mBEEF predicts that substitutional ruthenium on the molybdenum site in Cr3Si-type Mo3Al (sublattice concentration 1/24) has a density of states within about 0.4 eV of the Fermi energy of 0.479 states/eV per atom.

BEEF-vdW predicts that a neutral boron-on-manganese antisite defect in B4 Mn2 Mo1 (space group Immm, no. 71) (35-atom host supercell) has a density of states within about 0.4 eV of the Fermi energy of 0.420 states/eV per atom, a spin polarization near the Fermi level of -21.17 %, a total magnetic moment per cell of 14.05 μ_B and a maximum local spin moment of 1.955 μ_B.

WC predicts that Ni5 Pt3 Sn8 (space group C2/m, no. 12) has a density of states within about 0.4 eV of the Fermi energy of 0.429 states/eV per atom.

rev-vdW-DF2 gives Y3Ru2Al9 (space group Immm) a density of states within about 0.4 eV of the Fermi energy of 0.411 states/eV per atom.

optB88-vdW gives PdSnF6 (space group P-31c) a density of states within about 0.4 eV of the Fermi energy of 0.619 states/eV per atom.

PBEsol predicts that a neutral copper monovacancy (next to 6 Al, 3 Cu and 1 Ru) in Al5 Cu4 Ru1 (space group Cm, no. 8) (30-atom host supercell) has a density of states within about 0.4 eV of the Fermi energy of 0.357 states/eV per atom.

HSE06 gives substitutional gold on the vanadium site (site 1 of 3) in V5S8 (pentavanadium octasulfide) (space group C2/m, no. 12) (sublattice concentration 1/10) (remark: doubtful: the cell isn't fully relaxed) a density of states within about 0.4 eV of the Fermi energy of 0.116 states/eV per atom, a spin polarization near the Fermi level of 49.16 %, a total magnetic moment per cell of 14.33 μ_B and a maximum local spin moment of 1.944 μ_B.

r2SCAN+SOC predicts that 211 MAX phase Ti2AlC has a density of states within about 0.4 eV of the Fermi energy of 0.368 states/eV per atom.

r2SCAN predicts that Hf2 O3 S3 Zr2 (space group Cm, no. 8) has a density of states within about 0.4 eV of the Fermi energy of 0.362 states/eV per atom.

vdW-DF-C09 predicts that Al6 Co3 Cu2 Ni1 (space group Pm, no. 6) (remark: doubtful) has a density of states within about 0.4 eV of the Fermi energy of 0.482 states/eV per atom.

r2SCAN+rVV10 predicts that substitutional platinum on the iridium site in Ag2 Ir1 Zn5 (space group C2/m, no. 12) (sublattice concentration 1/4) has a density of states within about 0.4 eV of the Fermi energy of 0.275 states/eV per atom.

AM05 predicts that the neutral copper self-interstitial in Ca2 Cu1 P3 Pt7 (space group I-4m2, no. 119) (26-atom host supercell) has a density of states within about 0.4 eV of the Fermi energy of 0.423 states/eV per atom.